According to rev-vdW-DF2, Cl2 adsorbed on Mo(110), with half a layer of O in threefold hollows (2×1) (coverage 0.89 per nm², reacted: split into 2 × Cl (on Mo), 1 Cl-Cl bond opened) has a shortest Cl(adsorbate)-Mo(surface) bond length of 2.48 Å. According to vdW-DF2, atomic Cl on bare beta-Mo₂N(001) (coverage of 0.69 × 10¹⁴ cm⁻²) (remark: the surface is metastable, as it has a lower form; a bond of the surface opens) has a shortest Cl(adsorbate)-Mo(surface) bond length of 2.61 Å.